Simulation summary

## shorted metal-ferroelectric-metal structure of Pca2_1 Hf₀.₅Zr₀.₅O₂(001) with O-terminated RuO₂(100) as top and bottom electrodes, 8 cation planes thick, ordered alloy, rutile RuO2 strained to fit the film, abrupt single-domain model, polarization counted from cubic fluorite, with 1 O removed for each outermost cation at its top interface, polarized toward the top interface
spin-polarized r2SCAN+rVV10 on geometries relaxed without spin results
remark: not checked against measurements; an electrode reconstructed; an energy is sensitive to spin; the reference film became distorted at an interface; includes any change in the interface's reconstruction
energy of the oxygen-poor interface relative to the stoichiometric one (uncorrected, chemical potential set by O₂ at 0 K): 3.16 eV per O removed

## a shorted capacitor of polar (Pca21) ZrO2 (001) between Mo(110) electrodes, 8 cation planes thick, bcc Mo strained to fit the film, abrupt single-domain model, polarization counted from cubic fluorite, with 1 O removed for each outermost cation at its top interface, polarized away from the top interface
r2SCAN+rVV10 results
remark: not checked against measurements; an energy is sensitive to the k-mesh; includes any change in the interface's reconstruction
energy of the oxygen-poor interface relative to the stoichiometric one (uncorrected, chemical potential set by O₂ at 0 K): 4.56 eV per O removed